WC predicts that ZrNi2Si2 (I4/mmm, No. 139) has an E_form of -0.88 eV atom⁻¹.
PET-MAD-S 1.6 (machine-learned potential) predicts that Sr2Hg4AlInSi2 (C2, No. 5) has an E_form of -0.27 eV atom⁻¹.
PBEsol predicts that ZnPb3S4 (C2/m, No. 12) has an E_form of -0.51 eV atom⁻¹.
rVV10 gives ZnCu3O4 (Pm-3m, No. 221) an E_form of -0.79 eV atom⁻¹.
PBEsol gives Ca2SrCl6 (P-62m, No. 189) an E_form of -2.45 eV atom⁻¹.
PBEsol gives BaPbF2Br2 (P4mm) an E_form of -2.47 eV atom⁻¹.
r2SCAN predicts that Ti3N2 (R-3c) has an E_form of -1.63 eV atom⁻¹.
HSE06 gives Cu2SnGeP4 (I-4, No. 82) (remark: doubtful: it includes the strain energy of another functional's geometry) an E_form of 0.01 eV atom⁻¹.